At the r2SCAN level, Y₃IrPt₂Sn₃ [P6̄2m, No. 189] shows a density of 10.36 g/cm³, an energy above competing phases of -37 meV/atom, a cohesive energy of 5.64 eV/atom and a states at Fermi level of 0.39 per eV per atom.
According to r²SCAN+rVV10, NaAlSi [P4/nmm] has a density of 2.12 g/cm³, an energy above competing phases of -100 meV/atom, a cohesive energy of 3.37 eV/atom and a states at Fermi level of 0.12 per eV per atom.
According to r²SCAN+rVV10, CsBeBN₂ [Cc, No. 9] has a density of 4.22 g/cm³ and a cohesive energy of 5.17 eV/atom.
According to r²SCAN+rVV10, HfSn₂S₆ [P3̄m1, No. 164] has a density of 4.91 g/cm³, an energy above competing phases of 0 meV/atom and a cohesive energy of 4.51 eV/atom.
At the r2SCAN level, PdPtCu [P3̄m1, No. 164] shows a density of 14.40 g/cm³, an energy above competing phases of 31 meV/atom, a cohesive energy of 4.66 eV/atom and a states at Fermi level of 0.86 per eV per atom.
According to r²SCAN+rVV10, KCaPO4 [P3m1] has a density of 3.02 g/cm³, an energy above competing phases of 69 meV/atom and a cohesive energy of 5.45 eV/atom.
At the r2SCAN level, NaGaH2 [P3121] shows a density of 2.80 g/cm³, an energy above competing phases of 35 meV/atom and a cohesive energy of 2.33 eV/atom.
According to r²SCAN+rVV10, ThCr2Si2-type BaNi₂As₂ has a density of 6.80 g/cm³, an energy above competing phases of -8 meV/atom, a cohesive energy of 4.39 eV/atom and a states at Fermi level of 0.69 per eV per atom.
At the r2SCAN level, YOBr [R-3m] shows a density of 4.74 g/cm³.
According to r²SCAN+rVV10, Y₂CuP₂I [R3m, No. 160] has a density of 5.05 g/cm³, an energy above competing phases of 98 meV/atom and a cohesive energy of 4.90 eV/atom.
According to PBEsol, DyFeNiSi₂ [I4̄m2, No. 119] has a density of 7.71 g/cm³ and a states at Fermi level of 0.58 per eV per atom.
Experimentally, Ba2CaTeO6 (Fm-3m) has a density of 6.04 g/cm³ (perovskite-type, X-ray density). At the r2SCAN level, double perovskite Ba₂CaTeO₆ shows a density of 6.01 g/cm³, an energy above competing phases of -93 meV/atom and a cohesive energy of 5.18 eV/atom.